{"compound": "tetragonal calcium metatantalate (CaTa2O6)", "space_group": "P4/mmm, no. 123", "method": "DFT (PBEsol)", "remark": "doubtful", "electron effective mass [m_e]": 0.40}
{"compound": "rhombohedral K3TeO3F3", "space_group": "R3, no. 146", "method": "DFT (PBEsol)", "electron effective mass [m_e]": 0.77}